Crystal & Method & Pd-P bond length to the leaving ligand in the reactant [Å] & Overall Wiberg-Mayer bond order between the leaving ligand and the rest of the complex & Reciprocal of the compliance constant of the bond that breaks [N/m] & Bader fragment charge of the leaving ligand before dissociation [e] & Vertical bond dissociation energy, electronic energy only [kJ/mol] \\
\hline
gas-phase reaction PdMe2(PMe3)2 → PdMe2(PMe3) + PMe3 & PBE0-D3(BJ) & 2.292 & 0.44 & 142 & 0.24 & 176 \\
gas-phase reaction Pd(PF3)4 → Pd(PF3)3 + PF3 & PBE0-D3(BJ) & 2.268 & 0.48 & 136 & 0.06 & 130 \\